Computed values

Crystal & System & Functional & Remark & Core-electron binding energy shift ΔCEBE of In 3d from the In mean in the defect-free film [eV] \\
\hline
In-Ga-Zn oxide (amorphous, 1:1:2 metal atomic ratio) & In atom (with a share of the trapped electrons; neighbours O at 2.14, 2.20, 2.31 and 2.34 Å; nearest metal Zn at 2.75 Å; 1.69 Å from the defect) at an O vacancy with one H 4.3 Å away (charge -1; as H on metal; the missing O was bonded to 2 In and 2 Zn; the metals nearest to the vacant site are In at 1.7 Å, Zn at 1.9 Å, Zn at 2.0 Å, Zn at 2.6 Å and Zn at 3.3 Å) & LAK ΔSCF on r2SCAN geometries & not checked against measurements; a learned potential made the glass; it may ionize in a larger cell; metals trap two of the electrons, and in HSE06 such forms are almost never as stable as charge +1; includes a lasting rearrangement of the glass; without the cell's charged background, about 0.2 eV higher per unit of positive charge & -0.20 \\
amorphous In-Ga-Zn oxide (In:Ga:Zn = 1:4:1) & In atom (neighbours O at 2.05, 2.07, 2.12, 2.33 and 2.44 Å; nearest metal Zn at 3.07 Å), defect-free, quenched sample 7 & LAK ΔSCF on r2SCAN geometries & not checked against measurements; a learned potential made the glass & 0.64 \\
amorphous indium-gallium oxide (1:1 In:Ga) & In atom (neighbours O at 2.08, 2.13, 2.18, 2.26 and 2.30 Å; H at 1.84 Å; nearest metal Ga at 3.09 Å; 1.84 Å from the defect) at an O vacancy holding one H (charge -1; as H on metal; the missing O was bonded to 1 In and 2 Ga; nearest metals Ga at 1.6 Å, Ga at 1.6 Å, In at 2.3 Å, In at 3.4 Å and Ga at 3.6 Å) & HSE06 ΔSCF on r2SCAN geometries & not checked against measurements; a learned potential made the glass; metals trap two of the electrons, and in HSE06 such forms are almost never as stable as charge +1; without the cell's charged background, about 0.2 eV higher per unit of positive charge & -0.28 \\
amorphous In-Zn oxide (In:Zn = 5:1) & In atom (neighbours O at 2.03, 2.12 and 2.19 Å; H at 1.78 Å; nearest metal Zn at 3.30 Å; 1.78 Å from the defect) at an O vacancy holding one H (charge +1; as H on metal; the missing O was bonded to 4 In; nearest metals In at 2.0 Å, In at 2.4 Å, In at 2.5 Å, In at 2.7 Å and Zn at 3.1 Å) & HSE06 ΔSCF on r2SCAN geometries & not checked against measurements; a learned potential made the glass; without the cell's charged background, about 0.2 eV higher per unit of positive charge & 0.48 \\